Task: estimate the DFT (PBEsol) result for In₃S₄Tl (I4̄2m).
Answer: highest zone-centre vibration of the computed cell 315.2 cm⁻¹

Q: What does SevenNet-l3i5 (machine-learned potential) give for SnPbZrTiO6 (Pmm2)?
A: The highest zone-centre vibration of the computed cell is 772.4 cm⁻¹.

Task: estimate the SevenNet-l3i5 (machine-learned potential) result for Hf₂N₈PbSi₃ (Pm).
Answer: highest zone-centre vibration of the computed cell 925.9 cm⁻¹

Task: estimate the DFT (PBE) result for Ge₃O₈Si (C2).
Answer: highest zone-centre vibration of the computed cell 1028 cm⁻¹ and energy of mixing from GeO2 and SiO2 in the P41212 structure 7.843 meV/atom

Task: estimate the r2SCAN meta-GGA result for Mg3ZnO4 (Pm-3m).
Answer: highest zone-centre vibration of the computed cell 532.2 cm⁻¹ and energy of mixing from MgO and ZnO in the Fm-3m structure -3.340 meV/atom

Task: estimate the r2SCAN meta-GGA result for a two-dimensional crystal of Al₂Cl₅F.
Answer: highest zone-centre vibration of the computed cell 546.3 cm⁻¹

Task: estimate the DFT (PBEsol) result for Al₃GaO₆ (R3).
Answer: highest zone-centre vibration of the computed cell 716.3 cm⁻¹

Task: estimate the PBE+D3 result for Zn2Cd2S3Se (Amm2).
Answer: highest zone-centre vibration of the computed cell 304.3 cm⁻¹

Q: What does SevenNet-0 (machine-learned potential) give for Ba₆OPb₄S₃Sr₆ (Fmm2)?
A: The highest zone-centre vibration of the computed cell is 296.1 cm⁻¹.

Q: What does MACE-MPA-0 (machine-learned potential) give for NaPb2LaTi4O12 (P-42m)?
A: The highest zone-centre vibration of the computed cell is 790.7 cm⁻¹.

Task: estimate the MACE-MPA-0+D3(BJ) (machine-learned potential) result for As₄Br₃ClS₂Se₂ (Pm).
Answer: highest zone-centre vibration of the computed cell 350.4 cm⁻¹

Q: What does PBEsol+D3 give for half-Heusler lithium zinc arsenide (F4̄3m)?
A: The highest zone-centre vibration of the computed cell is 400.4 cm⁻¹.